Crystal  Space group  Method  V/N [A^3/atom]
LaY3Ag2  P4/mmm  DFT (r2SCAN)  27.8